| formula | case | theory | remark | result |
|---|---|---|---|---|
| reaction (CH3)2NNH2* → N(CH3)2* + NH2* on Rh(111) precovered with 1.9 (MeCp) per nm² | lateral cell area: 1.57 nm² | optB88-vdW//rev-vdW-DF2 | the same calculation in rev-vdW-DF2 missed its lab check on clean surfaces' barriers; any barrier to entering the layer is left out | ETS relative to the gas-phase reactant -1.02 eV |
| elementary step SiH3N(CH3)2* → N(CH3)2* + SiH3* on the Si-terminated C54-TiSi2(111) slab bearing 17.6 Ti per nm² | lateral cell area: 1.36 nm² | RPBE//rev-vdW-DF2 | the program warned about an electronic state | ETS relative to the gas-phase reactant -1.35 eV |
| the reaction TiI4* → TiI3* + I* on Al-terminated γ-TiAl(110) precovered with 3.7 CH3CH(CH2)CH3 per nm² | 1.37 nm² cell | r2SCAN+rVV10//rev-vdW-DF2 | the same calculation in rev-vdW-DF2 missed its lab check on clean surfaces' barriers; the surface itself rearranges; the energy of spin polarization is rev-vdW-DF2's; the layer rearranges into a higher form than its reference, and a lower one may exist; may include a further rebuilding of the surface; the slab's lower magnetic state isn't used; DFT didn't follow the whole path | ETS relative to the gas-phase reactant 0.40 eV |
| N2H4* → NH2NH* + H* on Mo(110) precovered with 4.5 N(CH3)2/nm² | lateral cell area: 1.12 nm² | r2SCAN+rVV10//rev-vdW-DF2 | the same calculation in rev-vdW-DF2 missed its lab check on clean surfaces' barriers; the layer rearranges into a higher form than its reference, and a lower one may exist; any barrier to entering the layer is left out | ETS relative to the gas-phase reactant -0.34 eV |
| the reaction ScBr3* → ScBr2* + Br* on Al/Sc-terminated Al3Sc(111) precovered with 16.4 Al per nm² | 1.16 nm² cell | optB88-vdW//rev-vdW-DF2 | the same calculation in rev-vdW-DF2 missed its lab check on clean surfaces' barriers; the barrier may be too high, as the path starts above the reactants' lowest state | ETS relative to the gas-phase reactant -1.93 eV; change in apparent activation energy relative to the clean surface, both measured from the gas phase 0.55 eV |
| CH3OH* → CH3O* + H* on Ir(211) precovered with 1.8 CH2CHCH2/nm² | lateral cell area: 1.09 nm² | optB88-vdW//rev-vdW-DF2 | the same calculation in rev-vdW-DF2 missed its lab check on clean surfaces' barriers; any barrier to entering the layer is left out | ETS relative to the gas-phase reactant -0.34 eV |
| the reaction Ru(acac)3* → Ru(CH3C(O)CC(CH3)O)(acac)2* + H* on Al-terminated RuAl(100) precovered with 1.9 CH3CH(CH2)CH3 per nm² | 1.61 nm² cell, acac: acetylacetonate | r2SCAN+rVV10//rev-vdW-DF2 | the same calculation in rev-vdW-DF2 missed its lab check on clean surfaces' barriers; any barrier to entering the layer is left out | ETS relative to the gas-phase reactant -1.26 eV |
| CH3CH(CH3)OH* → CH3CH(CH2)OH* + H* on Ru(0001) precovered with 5.9 CH3/nm² | lateral cell area: 1.02 nm² | rev-vdW-DF2 | this method missed its lab check on clean surfaces' barriers; any barrier to entering the layer is left out | ETS relative to the gas-phase reactant 0.29 eV |